Simulation summary

At the r²SCAN shifted to the HSE06 gap level, Pb2(SeO4)F2 (C2/c) shows a principal refractive index at 589 nm (axis inclined 4° to c) of 1.96, a refractive index n_b at 589 nm of 1.96 and a RI at 589 nm (almost normal to the bc plane) of 2.00. According to r²SCAN+rVV10 shifted to the HSE06 gap, Rb2Sm2ZrSe6 (C2/m) has a refractive index at 589 nm normal to the ab plane of 2.40, an a-axis refractive index at 589 nm of 2.74 and a refractive index n_b at 589 nm of 2.75. According to r²SCAN+rVV10 shifted to the HSE06 gap, SrCa3Te4 (Cmmm) has an a-axis refractive index at 589 nm of 2.59, a refractive index n_b at 589 nm of 2.59 and a refractive index n_c at 589 nm of 2.58. According to r²SCAN+rVV10 shifted to the HSE06 gap, C15H14F2N2Si (P-1) has a principal refractive index at 589 nm (7° from a) of 1.63, a refractive index at 589 nm in a direction 27° from the b axis of 1.90 and a principal refractive index at 589 nm (axis inclined 36° to c) of 2.58. At the r²SCAN+U shifted to the HSE06 gap level, BaYCuCoO5 (P4/nmm) shows an ordinary-ray index of refraction at a wavelength of 589 nm of 2.56 and a refractive index n_c at 589 nm of 2.45. According to r²SCAN shifted to the HSE06 gap, NaCe3S6 (Cmc21) has an a-axis refractive index at 589 nm of 3.18, a refractive index n_b at 589 nm of 3.35 and a refractive index n_c at 589 nm of 3.00. According to r²SCAN shifted to the HSE06 gap, Mg2InSbN4 (Pmn21) has an a-axis refractive index at 589 nm of 2.46, a refractive index n_b at 589 nm of 2.41 and a refractive index n_c at 589 nm of 2.48. According to r²SCAN+rVV10 shifted to the HSE06 gap, C14H9CuN6S (Ama2) has an a-axis refractive index at 589 nm of 1.78, a refractive index n_b at 589 nm of 1.98 and a refractive index n_c at 589 nm of 1.85. According to r²SCAN shifted to the HSE06 gap, CuHgPO4 (C2/m) has a principal refractive index at 589 nm (53° from a) of 1.82, a refractive index at 589 nm in a direction 3° from the b axis of 2.01 and a principal refractive index at 589 nm (axis inclined 28° to c) of 2.08. According to r²SCAN+U shifted to the HSE06 gap, Li3CoCr3O8 (R-3m) has an ordinary-ray index of refraction at a wavelength of 589 nm of 2.55 and a refractive index n_c at 589 nm of 2.15. At the r²SCAN+rVV10 shifted to the HSE06 gap level, C26H24N2O6 (P-1) shows a principal refractive index at 589 nm (27° from a) of 1.65, a principal refractive index at 589 nm (axis inclined 15° to c) of 2.01 and a refractive index at 589 nm in a direction 55° from the b axis of 2.20. At the r²SCAN+rVV10 shifted to the HSE06 gap level, C14H18Cl2N2 (C2) shows a refractive index at 589 nm approximately along c* of 1.69, a refractive index n_b at 589 nm of 1.81 and a principal refractive index at 589 nm (7° from a) of 1.91. At the r²SCAN+U shifted to the HSE06 gap level, CaWF5 (C2/c) shows a refractive index n_b at 589 nm of 1.53, a principal refractive index at 589 nm (axis inclined 4° to c) of 1.53 and a RI at 589 nm (almost normal to the bc plane) of 1.54. According to r²SCAN+rVV10 shifted to the HSE06 gap, CsFe2Se3 (Cmcm) has an a-axis refractive index at 589 nm of 3.16, a refractive index n_b at 589 nm of 2.63 and a refractive index n_c at 589 nm of 3.26. At the r²SCAN+U+rVV10 shifted to the HSE06 gap level, KNiPdBr6 (C2) shows a principal refractive index at 589 nm (axis inclined 11° to c) of 2.26, a principal refractive index at 589 nm (13° from a) of 2.51 and a refractive index n_b at 589 nm of 2.74. At the r²SCAN shifted to the HSE06 gap level, Na2LiIrH6 (P-3m1) shows an ordinary-ray index of refraction at a wavelength of 589 nm of 1.78 and a refractive index n_c at 589 nm of 1.83. At the r²SCAN+rVV10 shifted to the HSE06 gap level, NaTlF2 (P4/nmm) shows an ordinary-ray index of refraction at a wavelength of 589 nm of 2.00 and a refractive index n_c at 589 nm of 1.91. At the r²SCAN+rVV10 shifted to the HSE06 gap level, BaAu2Br8 (I422) shows an ordinary-ray index of refraction at a wavelength of 589 nm of 2.54 and a refractive index n_c at 589 nm of 3.24. At the r²SCAN+rVV10 shifted to the HSE06 gap level, C12H20Cl2ORuS (P-1) shows a principal refractive index at 589 nm (58° from a) of 1.78, a refractive index at 589 nm in a direction 31° from the b axis of 1.81 and a principal refractive index at 589 nm (axis inclined 38° to c) of 1.88. At the r²SCAN+rVV10 shifted to the HSE06 gap level, Rb2SiSe2S (C2/m) shows a refractive index n_b at 589 nm of 1.92, a principal refractive index at 589 nm (axis inclined 60° to c) of 2.06 and a principal refractive index at 589 nm (25° from a) of 2.10. According to r²SCAN+rVV10 shifted to the HSE06 gap, HgCd3S4 (Pmn21) has an a-axis refractive index at 589 nm of 2.62, a refractive index n_b at 589 nm of 2.62 and a refractive index n_c at 589 nm of 2.66. According to r²SCAN shifted to the HSE06 gap, CaAcSnN3 (Pmmn) has an a-axis refractive index at 589 nm of 3.10, a refractive index n_b at 589 nm of 2.57 and a refractive index n_c at 589 nm of 2.69. At the r²SCAN shifted to the HSE06 gap level, SrBe2N2 (I4/mcm) shows an ordinary-ray index of refraction at a wavelength of 589 nm of 2.14 and a refractive index n_c at 589 nm of 2.22. At the r²SCAN shifted to the HSE06 gap level, Nb2FeRuSb2 (Pm) shows a principal refractive index at 589 nm (46° from a) of 6.23, a principal refractive index at 589 nm (axis inclined 36° to c) of 6.29 and a refractive index n_b at 589 nm of 6.31.